At the r2SCAN level, LaZnB5O10 (P21/c) shows a Bader volume averaged over La sites of 17.2 Å3, a Bader volume averaged over Zn sites of 9.5 Å3, a Bader volume averaged over B sites of 1.3 Å3 and a Bader volume averaged over O sites of 12.6 Å3.
At the r2SCAN+U level, orthorhombic barium cobaltite (Cmcm) shows a Bader volume averaged over Ba sites of 24.2 Å3, a Bader volume averaged over Co sites of 7.6 Å3 and a Bader volume averaged over O sites of 14.6 Å3.
At the r2SCAN level, tetragonal Y3Au2Ga (P4/mmm) shows a Bader volume averaged over Y sites of 16.1 Å3, a Bader volume averaged over Au sites of 30.6 Å3 and a Bader volume averaged over Ga sites of 28.3 Å3.
At the r2SCAN level, orthorhombic Rh4CuGa3 (Pmmm) shows a Bader volume averaged over Rh sites of 16.0 Å3, a Bader volume averaged over Cu sites of 10.7 Å3 and a Bader volume averaged over Ga sites of 10.6 Å3.